Compound; Space group; System; Method; Remark; Result
(2×1)-reconstructed Si(100) surface with each dimer atom capped by a single H; -; "etch step (*Si)2(*SiH)SiF + HF(g) → (*Si)(*SiH)SiF2 + *SiH (HF breaking the Si-Si back bond; biaxially strained by -2%), simulation cell of 1.14 nm²"; r2SCAN+rVV10; -; "length of the new silicon–fluorine bond in the reaction product 1.60 Å; length of the new silicon–hydrogen bond in the reaction product 1.49 Å"
a-SiO₂ slab with 4.1 surface OH per nm²; -; "reaction Ru(tmm)(CO)3 → Ru(tmm)(CO)2* + CO (Ru(tmm)(CO)3 = tricarbonyl(trimethylenemethane)ruthenium) at a full inhibitor layer of HCOOH (bound by HCOOH + OH* → CHO2* + H2O; 4.1 per nm²), A = 1.45 nm² per cell"; optB88-vdW//r2SCAN+rVV10; "not checked against measurements; one patch of a glass that a learned potential made; the slab has a lower form"; reaction energy with the products still adsorbed, referenced to the separated reactants 0.95 eV
GaEt3 adsorbed on bare bixbyite Y2O3(111); -; coverage 0.52 × 10¹⁴ cm⁻², molecular state; r2SCAN+rVV10; -; "net charge of the adsorbed species by Bader partitioning -0.16 e; adsorption-induced vacuum level shift 0.05 eV"
B-doped wurtzite GaN with B on 16.7% of cation sites; -; film orientation (0001), -2% biaxial strain, single quasi-random Ga₄₀B₈N₄₈ supercell, mono-domain; r2SCAN; the same calculation in r2SCAN+rVV10 missed its lab check; clamped-film piezoelectric coefficient d33,f along the film normal -0.38 pm/V
MgAg₂In; Fm3̄m; r2SCAN-relaxed structure; PBEsol; the lattice has imaginary phonons at 295 K in one or more functionals; "areal ballistic conductance for transport normal to the (001) plane 0.627 ×10¹⁵ S/m²; areal ballistic conductance for transport normal to the (110) plane 0.615 ×10¹⁵ S/m²; areal ballistic conductance for transport normal to the (111) plane 0.638 ×10¹⁵ S/m²"
GaAs; -; Oᵢ center, charge -2, atom: As with 4 Ga at 2.42 to 2.45 Å and 1 O at 2.97 Å, 3.0 Å from the defect; r2SCAN; -; "ground-state Bader charge of As -0.67 e; Bader charge difference Δq of As (defective minus pristine crystal) 0.00 e"
H-covered Si(001)-2×1, with one C atom just under the site; -; "reaction Si2H6(g) + H* → SiH3* + SiH4(g) (exchange with a surface group; the molecule's Si atom gives one of its own H atoms to the leaving group, and takes the surface's) at a surface Si atom, A = 2.36 nm² per surface cell"; ωB97M-V//r2SCAN+rVV10 with a CCSD(T) cluster correction; not checked against measurements; "E_ads before reaction (negative = bound) -0.43 eV; energy of the separated products relative to the separated reactants -0.22 eV; reaction energy to the adsorbed product state, referenced to the separated reactants, before desorption -0.42 eV; energy required to desorb the gaseous product 0.21 eV"
clean (001) surface of C54-type TiSi₂; -; "reaction [C2H3O2]* + Ru(tmm)(CO)3 → [C2H3O2]Ru(tmm)(CO)2* + CO (Ru(tmm)(CO)3 = tricarbonyl(trimethylenemethane)ruthenium) at a full inhibitor layer of acetic acid (bound by AcOH → C2H3O2* + H*; 3.2 per nm²), less one molecule per cell,, A = 1.57 nm², P = 10 Pa"; transition-state theory on r2SCAN+rVV10; "not checked against measurements; an unconfirmed saddle; the slab has a lower form; with estimated vibrations"; "log10 of the net turnover frequency in s⁻¹ at 150 °C, neglecting competing reactions -8.7; log10 of the net turnover frequency in s⁻¹ at 250 °C, neglecting competing reactions -7.5; log10 of the net turnover frequency in s⁻¹ at 350 °C, neglecting competing reactions -6.6"
clean Cu(111) compared with amorphous Ta₂O₅ with an OH density of 4.7 nm⁻²; -; "initial uptake of HfCl4 after the inhibitor acetylacetone (enol) (100 Pa; a full layer wherever it stays), at 10 Pa precursor"; transition-state theory on r2SCAN+rVV10 (no better than guessing on published processes); "this method missed its lab check on sticking probabilities; first steps on ideal surfaces, not a film's selectivity; one patch of a glass that a learned potential made; the slab has a lower form; this approach missed its lab check on selectivity; uptake on Cu(111) may be too high"; orders of magnitude by which uptake on Cu(111) is faster than on Ta₂O₅ at 150 °C 0.0
TaSi₂; P6₂22; V(Ta) center; RPBE + dilute-defect thermodynamics with r2SCAN vibrations; the same calculation in r2SCAN missed its lab check on diffusion in compounds; "log10 ceq (per lattice site) at 400 °C, stoichiometric composition -13.1; log10 of the equilibrium defect concentration per lattice site at 400 °C with 0.2 at.% excess Si -2.5; log10 of the equilibrium defect concentration per lattice site at 400 °C with 0.2 at.% excess Ta -25.6"
bare Ru(0001); -; band of the up-and-down vibration of H bonded to three Ru (one mode per cell) at the reacting site after the step EtSH → SEt* + H* (EtSH dissociates at a bond to H), 1.0 nm² cell; r2SCAN+rVV10; "such values missed their lab check in r2SCAN+rVV10; the product may have lower forms"; "ν̃_harm 1210 1/cm; ω_harm (D in place of H) 858 1/cm"
isolated Li atom on defective free-standing ML 1H-MoS₂ (one V_S, upper S sublayer); -; -; r2SCAN+rVV10; this method missed its lab check; "adsorption energy at the most stable site, relative to the isolated atom (positive = bound) 2.76 eV; saddle-point energy for passing through, measured from the free-atom limit 2.16 eV; energy relative to bulk Li at its deepest site -1.14 eV; energy relative to bulk Li at the transition state for passing through 3.78 eV; energy at the most stable site relative to an adatom on the pristine sheet -0.85 eV; transition-state energy for passing through the sheet, relative to an adatom on the pristine sheet 4.07 eV"
gas-phase abstraction Ir(MeCp)(cod) + H → Ir(cyclo[CH2CH2CHCHCH2CHCHCH])(MeCp) + H2; -; cod: 1,5-cyclooctadiene; PW6B95-D3(BJ)//ωB97X-D3(BJ); the same calculation in ωB97M-V missed its lab check on transition metals' reaction enthalpies; ΔH_rxn at 298 K -55.9 kJ/mol
adsorbate-free Cu(111); -; "F atom (bonded to 3 Cu of the surface; one of 2 alike) of reacted XeF2 (split into Xe (with no bond to the surface) and 2 × F (on Cu)), at a coverage of 1.14/nm²"; r2SCAN ΔSCF on r2SCAN+rVV10 geometries; "its lab check passed, but had no case like this; other products may be lower"; Fermi-referenced F 1s XPS binding energy calibrated to a single measured peak 683.06 eV
an O vacancy near the interface of SiO2 on Si(001) (model 3); -; 5.6 Å into the amorphous SiO2 from interface 1, at a site bonded to 2 Si; TASK; "one site in one model; not converged with the cell's size; the same calculation in HSE06 missed its lab check"; effective electron correlation energy, U_eff, of the defect in charge state +1 -2.22 eV
isolated slab with 8 metal-atom layers built from bulk P42/nmc HfO₂ in the (100) orientation; -; both surfaces with 1 × (2 F in place of one O) per 37 Å² cell each, indexed to a 3.6 Å × 3.6 Å × 5.2 Å cell; HSE06 on r2SCAN+rVV10 geometries; "not checked against measurements; it may have no barrier to the lower form; rough, as the bare film leaves this phase; only metastable"; surface reaction energy for HF on the bare film, per O swapped for 2 F with H₂O eliminated (negative if downhill) -2.042 eV
Y-doped wurtzite Al₀.₇₅Sc₀.₂₅N with Y on 16.7% of cation sites; -; stress-free, Al₂₈Sc₁₂Y₈N₄₈ SQS supercell, one configuration, monodomain; r2SCAN+rVV10; -; "e33^clamped-ion -0.50 C/m2; piezoelectric tensor component e33, internal-displacement contribution 3.04 C/m2; C33 at fixed internal atomic coordinates 339 GPa"
hydrogenated amorphous silicon nitride (SiN:H) with 20% H (modelled as Si44N62H26); -; reaction Si-N + H2S → Si-SH + H-N of one molecule with one Si-N bond, at one 1.79 Å bond picked for a low transition state, for a low product and as typical, with the attacked Si bonded to 1 H and 3 N, and the leaving N to 1 H and 2 Si at angles of 109° and 136° to the bond, at the transition state; r2SCAN+rVV10; the glass is a bond-switching model; "net atomic charge on the attacked Si (Bader) 2.97 e; leaving N Bader charge -1.82 e; AIM charge on the sulfur atom from the reactant molecule -0.41 e; QTAIM charge of the transferred H atom 0.32 e"
a free-standing (112) film of 6 cation layers cut from anatase (I41/amd) TiO2; -; with 1 × (O replaced by 2 Cl) on each face per 29 Å² cell; r2SCAN+rVV10; not checked against measurements; "average bond length of surface Cl bonded to 1 cation 2.23 Å; average Bader charge of surface Cl bonded to 1 cation -0.52 e; ⟨dM–Cl⟩ for surface μ_2-Cl 2.42 Å; mean Bader charge of 2-coordinate chlorine at the surface -0.58 e; ⟨dM–O⟩ for surface μ_2-O 1.79 Å; mean Bader charge of 2-coordinate oxygen at the surface -0.98 e"
amorphous Si2N2O with 1.7 NH2, 3.4 OH and 3.4 NH per nm²; -; reaction O-H* + SiH3Cl → O-SiH3* + HCl, 1.18 nm² cell; HSE06-D3(BJ)//r2SCAN+rVV10; "not checked against measurements; its edge-sharing tetrahedra may be unusually reactive; one patch of a glass that a learned potential made; the slab has a lower form"; "reaction energy with the products still adsorbed, referenced to the separated reactants -0.45 eV; reaction energy between isolated reactants and isolated products -0.28 eV; energy of desorption of the volatile product 0.16 eV"
PtAl; P2₁3; free-standing [110] NW (diameter 0.61 nm), 14 atoms/cell, cell formula Al₇Pt₇; PBEsol on rescaled r2SCAN geometries; "this method missed its lab check on elements' work functions; partly reconstructed from the ideal cut"; WF 4.63 eV
gas-phase RuCl₂(CO)₃···AlH₃ adduct formed prior to ligand exchange to RuHCl(CO)₃ and AlH₂Cl; -; 2S+1 = 1; r2SCAN-D4//ωB97X-D3(BJ); not checked against measurements; H − H(separated reactants) at 298 K -63.1 kJ/mol
La₂O₃; P3̄m1; A-type structure, in shear on (10-11) along [-12-10], other stresses relaxed; HSE06 on r2SCAN geometries; "the same calculation in r2SCAN missed its lab check; the indices depend on the axes' setting, which may be turned 180° about c from the usual one"; ideal shear strength (estimated at the r2SCAN peak strain) 4.44 GPa
amorphous In-Ga-Zn oxide (In:Ga:Zn = 1:1:2); -; "In atom (bonded to 5 O; 2.84 Å from the defect) at interstitial H (charge +1; as a hydroxyl; nearest metals Ga at 2.4 Å, Ga at 2.6 Å, In at 2.8 Å, Zn at 3.1 Å and In at 3.3 Å)"; r2SCAN; "such values missed their lab check, which had only other elements; a learned potential made the glass"; "¹¹⁵In quadrupolar coupling constant C_Q 297 MHz; electric field gradient asymmetry parameter 0.52"